Computed values

crystal; symmetry; system; theory; minimum distance between the two cobalt atoms [Å]
Pd4Al7Co; #71; close pair; r²SCAN; 2.642
Fe5CoNi2; #1; close pair; r²SCAN; 2.428
Li17CoO18; R3m; far pair; HSE; 4.017
CoRh7Al8; #227; far pair; r²SCAN; 5.130
Co2S25; #1; middle pair; rVV10; 3.448